First-principles data

r²SCAN run on Au₃Sn in Cmcm finished: atomic volume = 20.4 Å³/atom
PET-OMat-S (machine-learned potential) run on NiCu₂Sn₄ in C2/m (remark: without LO-TO splitting) finished: maximum zone-center phonon frequency (no LO-TO splitting) = 219 cm^-1